formula  space group  functional  D(E) averaged from about 0.4 eV below to about 0.4 eV above E_F [states/eV per atom]
hexagonal Nb2TiN3  P6_3mc, #186  TM  0.596
Hf6Al3CN2  C2/m  r2SCAN+SOC  0.288